Calculated properties

| Compound | Space group | Case | Method | V/N [Å3/atom] |
|---|---|---|---|---|
| VCuAl | P4/nmm | - | HSE06 | 13.3 |
| Cd<sub>5</sub>Ag | P-6m2 | - | vdW-DF | 22.8 |
| TiTaW<sub>2</sub> | F-43m | - | PBEsol | 16.1 |
| ZrSc | Pbcm | 2 + 2 superlattice | r2SCAN | 24.0 |